First-principles data

compound	system	theory	remark	E_HOMO of the slab's top half (vs. vacuum level) [eV]	lowest unoccupied state in the upper half of the slab, referenced to the vacuum level [eV]
Si(110), H-capped at every top Si atom, with Br in place of 0.8 H per nm²	surface unit cell of 1.25 nm²	HSE06//r²SCAN+rVV10	r2SCAN+rVV10 missed its lab check on level shifts	-5.24	-3.59